{"formula": "triclinic Ge4 S3 Se1", "sg": "No. 2", "case": "substitutional Ta on the Ge site, ordered-alloy cell, site 2i, S coordination number 3, mean interatomic distance to these S atoms 2.44 Å", "xc": "r²SCAN+rVV10", "closest tantalum–sulfur distance, charge state -2 [angstrom]": 2.46, "displacement of Ta from the lattice site in charge state -2 [angstrom]": 0.86}